We ran r2SCAN+rVV10 on Ru(10-11)/single-layer WSe₂ and found that its unrelaxed work of separation is 1.30 J/m², its spacing is 2.30 Å, its work function of the contact is 5.04 eV and its change of vacuum level on adding the sheet is -0.713 eV.